Calculations on an ordered monolayer of the thiol C6H6S (R-SH → RS* + H*, R = phenyl, H* on a surface anion) on unmodified HfO<sub>2</sub>(-111) in the monoclinic phase (4.58 molecules per nm², 2 per cell) with r2SCAN+rVV10 on rev-vdW-DF2 geometries (remark: this kind of calculation missed its lab check; such changes were mostly too negative; protons moved, so the layer isn't quite the equation's product) yield a coating-induced vacuum level shift without band bending of -1.13 eV. With BEEF-vdW on rev-vdW-DF2 geometries, we obtain for an ordered monolayer of the thiol C8H18S (R-SH → RS* + ½ H2, R = octyl) on bare Rh(111) (5.36 molecules per nm², 1 per cell) (remark: this kind of calculation missed its lab check; such changes were mostly too negative) a work function difference (coated minus uncoated) of -1.81 eV. Calculations on an ordered monolayer of the carboxylic acid C19H38O2 (R-COOH → RCOO* + ½ H2, R = octadecyl) on clean gold (111) surface (5.49 molecules per nm², 2 per cell) with optB88-vdW on rev-vdW-DF2 geometries (remark: this kind of calculation missed its lab check; such changes were mostly too negative; noisy by about 0.05 eV; without the herringbone reconstruction) yield a work function difference (coated minus uncoated) of -0.96 eV. With optB88-vdW on rev-vdW-DF2 geometries, we obtain for an ordered monolayer of the alkyne C20H38 (R-C≡CH → RCC* + ½ H2, R = octadecyl) on clean tungsten (110) surface (4.04 molecules per nm², 2 per cell) (remark: this kind of calculation missed its lab check; such changes were mostly too negative; noisy by about 0.05 eV) a work function difference (coated minus uncoated) of -1.05 eV. With rev-vdW-DF2, we obtain for an ordered monolayer of the phosphonic acid C12H24F3O3P (R-PO(OH)2 → RPO3H* + H*, R = 12,12,12-trifluorododecyl, H* on a surface anion) on clean α-Al<sub>2</sub>O<sub>3</sub>(0001) surface (3.41 molecules per nm², 2 per cell) (remark: this kind of calculation missed its lab check; such changes were mostly too negative; protons moved, so the layer isn't quite the equation's product; includes a rearrangement of the surface) a coating-induced vacuum level shift without band bending of 0.18 eV. Calculations on an ordered monolayer of the amine C18H39N (R-NH2 → RNH2*, R = octadecyl) on uncoated TiN(100) substrate (3.74 molecules per nm², 1 per cell) with optB88-vdW on rev-vdW-DF2 geometries (remark: this kind of calculation missed its lab check; such changes were mostly too negative; noisy by about 0.05 eV) yield a work function difference (coated minus uncoated) of -1.50 eV. Calculations on an ordered monolayer of the aminosilane C14H16F17NSi (O-H* + R-SiMe2(NMe2) → O-SiMe2R* + HNMe2, R = 1H,1H,2H,2H-perfluorodecyl) on α-cristobalite SiO<sub>2</sub>(101) surface with 4.9 single silanol groups per nm² (2.45 molecules per nm², 2 per cell) with optB88-vdW on rev-vdW-DF2 geometries (remark: this kind of calculation missed its lab check; such changes were mostly too negative) yield a coating-induced vacuum level shift without band bending of -0.08 eV. With BEEF-vdW on rev-vdW-DF2 geometries, we obtain for an ordered monolayer of the phosphonic acid C4H11O3P (R-PO(OH)2 → RPO3* + H2, R = butyl) on clean copper (111) surface (3.64 molecules per nm², 1 per cell) (remark: this kind of calculation missed its lab check; such changes were mostly too negative) a work function difference (coated minus uncoated) of -0.53 eV. With r2SCAN+rVV10 on rev-vdW-DF2 geometries, we obtain for an ordered monolayer of the amine C6H7N (R-NH2 → RNH2*, R = phenyl) on clean ruthenium (0001) surface (3.97 molecules per nm², 2 per cell) (remark: this kind of calculation missed its lab check; such changes were mostly too negative) a work function difference (coated minus uncoated) of -2.32 eV. Calculations on an ordered monolayer of the thiol C12H23F3S (R-SH → RS* + H*, R = 12,12,12-trifluorododecyl, H* on a surface anion) on TiO<sub>2</sub>(101) (anatase, clean surface) (3.88 molecules per nm², 3 per cell) with rev-vdW-DF2 (remark: this kind of calculation missed its lab check; such changes were mostly too negative; protons moved, so the layer isn't quite the equation's product) yield a coating-induced vacuum level shift without band bending of 0.27 eV. Calculations on an ordered monolayer of the phosphonic acid C8H19O3P (R-PO(OH)2 → RPO3H* + ½ H2, R = octyl) on bare Mo(110) (4.77 molecules per nm², 1 per cell) with optB88-vdW on rev-vdW-DF2 geometries (remark: this kind of calculation missed its lab check; such changes were mostly too negative; noisy by about 0.05 eV) yield a work function difference (coated minus uncoated) of -2.73 eV. Calculations on an ordered monolayer of the alkyne C20H38 (Si-H* + R-C≡CH → Si-CH=CHR*, R = octadecyl) on H-capped Si(111) (every first-layer Si bearing a single H) (3.13 molecules per nm², 2 per cell) with BEEF-vdW on rev-vdW-DF2 geometries (remark: this kind of calculation missed its lab check; such changes were mostly too negative) yield a coating-induced vacuum level shift without band bending of -0.86 eV. With rev-vdW-DF2, we obtain for an ordered monolayer of the thiol C12H23F3S (R-SH → RS* + ½ H2, R = 12,12,12-trifluorododecyl) on bare Co(0001) (4.76 molecules per nm², 1 per cell) (remark: this kind of calculation missed its lab check; such changes were mostly too negative) a work function difference (coated minus uncoated) of -0.25 eV. Calculations on an ordered monolayer of the thiol C4H10S (R-SH → RS* + ½ H2, R = butyl) on clean iridium (111) surface (5.24 molecules per nm², 1 per cell) with rev-vdW-DF2 (remark: this kind of calculation missed its lab check; such changes were mostly too negative) yield a work function difference (coated minus uncoated) of -2.33 eV. Calculations on an ordered monolayer of the phosphonic acid C12H27O3P (R-PO(OH)2 → RPO3H* + ½ H2, R = dodecyl) on clean tantalum (110) surface (4.35 molecules per nm², 1 per cell) with BEEF-vdW on rev-vdW-DF2 geometries (remark: this kind of calculation missed its lab check; such changes were mostly too negative) yield a work function difference (coated minus uncoated) of -2.39 eV. With optB88-vdW on rev-vdW-DF2 geometries, we obtain for an ordered monolayer of the thiol C10H5F17S (R-SH → RS* + H*, R = 1H,1H,2H,2H-perfluorodecyl, H* on a surface anion) on unmodified WO<sub>3</sub>(001) in the monoclinic phase (1.84 molecules per nm², 1 per cell) (remark: this kind of calculation missed its lab check; such changes were mostly too negative; protons moved, so the layer isn't quite the equation's product) a coating-induced vacuum level shift without band bending of -0.51 eV. With rev-vdW-DF2, we obtain for an ordered monolayer of the thiol C12H26S (R-SH → RS* + H*, R = dodecyl, H* on a surface anion) on bare AlN(10-10) (3.24 molecules per nm², 1 per cell) (remark: this kind of calculation missed its lab check; such changes were mostly too negative) a coating-induced vacuum level shift without band bending of -0.89 eV. With r2SCAN+rVV10 on rev-vdW-DF2 geometries, we obtain for an ordered monolayer of the thiol C12H26S (R-SH → RS* + H*, R = dodecyl, H* on a surface anion) on bare rutile SnO2(110) (4.66 molecules per nm², 2 per cell) (remark: this kind of calculation missed its lab check; sensitive to the slab's thickness; such changes were mostly too negative; the slab's gap closes, so charge may pass between its sides) a coating-induced vacuum level shift without band bending of -2.34 eV. With BEEF-vdW on rev-vdW-DF2 geometries, we obtain for an ordered monolayer of the carboxylic acid C7H6O2 (R-COOH → RCOO* + H*, R = phenyl, H* on a surface anion) on unmodified ZrO<sub>2</sub>(-111) in the monoclinic phase (4.51 molecules per nm², 2 per cell) (remark: this kind of calculation missed its lab check; such changes were mostly too negative) a coating-induced vacuum level shift without band bending of -1.73 eV. With optB88-vdW on rev-vdW-DF2 geometries, we obtain for an ordered monolayer of the thiol C12H26S (R-SH → RS* + ½ H2, R = dodecyl) on clean platinum (111) surface (5 molecules per nm², 1 per cell) (remark: this kind of calculation missed its lab check; such changes were mostly too negative; noisy by about 0.05 eV) a work function difference (coated minus uncoated) of -2.32 eV. Calculations on an ordered monolayer of the phosphonic acid C6H6F9O3P (R-PO(OH)2 → RPO3H* + H*, R = 1H,1H,2H,2H-perfluorohexyl, H* on a surface anion) on uncoated Cu<sub>2</sub>O(111) substrate (3.23 molecules per nm², 1 per cell) with rev-vdW-DF2 (remark: this kind of calculation missed its lab check; such changes were mostly too negative; a non-stoichiometric surface may be more stable; includes a rearrangement of the surface) yield a coating-induced vacuum level shift without band bending of 0.61 eV.